Simulation summary

DFT (r2SCAN) predicts that Ra₂Cu(OH)₆ in P2₁/c has a volume per atom of 11.6 Å^3/atom.
DFT (r2SCAN) predicts that Ba₂Pd₆AsP in R3̄m has an average QTAIM atomic volume of Ba of 25.7 Å3, an average QTAIM atomic volume of Pd of 20.7 Å3, an average QTAIM atomic volume of As of 19.4 Å3 and an average QTAIM atomic volume of P of 14.9 Å3.
hybrid DFT (HSE06) gives CuMgBr₄ in C2/m a calculated band-gap energy of 1.47 eV.
DFT (r2SCAN) gives Ca₂MgPt₄Al₃ in P4̄m2 a C11 of 131 GPa, a C12 of 82.5 GPa, a C13 of 101 GPa, a C33 of 151 GPa, a C44 of 39.5 GPa and a C66 of 34.8 GPa.
DFT (r2SCAN) gives Zr₁₀CrSb₅ in I422 a logarithmic derivative of the magnetic moment with respect to volume of 1.42 and a B of 114 GPa.
r2SCAN+U predicts that Sr₃Co₂O₆ in C2/c has a density-of-states mass of conduction electrons of 24 mₑ, an effective conduction band density of states (300 K) of 3e+21 per cm³, a gap to the next-higher conduction band in the same spin channel of 0.00 eV, a mh* of 6.4 mₑ, a hole DOS effective mass of 8.3 mₑ and an effective density of states in the valence band at 300 K of 6e+20 per cm³.
DFT (r2SCAN) predicts that ScAuGa₅ in P4/mmm has a bulk elastic modulus of 85 GPa.
hybrid DFT (HSE06) gives Cs₃Y₂PaS₆ in C2/m a calculated band-gap energy of 0.00 eV.
DFT (r2SCAN) predicts that Mo₄Al₁₇ in C2/c has a Drude plasma frequency of 2.27 eV, a √⟨v_F²⟩ of 3.46 ×10⁵ m/s, a ρ0λ product of 40.5 ×10⁻¹⁶ Ω m², a minimum plasma frequency of 1.46 eV, a highest plasma frequency ωp in any direction of 2.72 eV and a resistivity × MFP along the best axis of 29.6 ×10⁻¹⁶ Ω m².
DFT (r2SCAN) predicts that Ca₆RhCu₂ in P2₁/c has a Drude plasma frequency of 2.44 eV, a √⟨v_F²⟩ of 3.44 ×10⁵ m/s, a ρ0λ product of 31.0 ×10⁻¹⁶ Ω m², a minimum plasma frequency of 1.93 eV, a highest plasma frequency ωp in any direction of 2.70 eV and a resistivity × MFP along the best axis of 26.6 ×10⁻¹⁶ Ω m².
DFT (r2SCAN) predicts that Pt₇Cu in Fm3̄m has a Fermi-level density of states of 1.16 per eV per atom.
DFT (r2SCAN) gives Rb₂AlU₃O₁₂ in R3̄m a formation energy per atom of -2.96 eV atom⁻¹.